Simulation summary

Crystal  Symmetry  Case  Theory  d_min(Pt–As), q = +2 [angstrom]  Pt dopant offset from the lattice site at q = +2 [angstrom]  d_min(Pt–As), q = -2 [angstrom]  Pt dopant offset from the lattice site at q = -2 [angstrom]  d_min(Pt–As), q = -3 [angstrom]  Pt dopant offset from the lattice site at q = -3 [angstrom]
InAl3As4  P-43m  In-site Pt (Pt_In), atomically ordered alloy  DFT-r2SCAN  2.45  0.04  2.46  0.01  2.47  0.55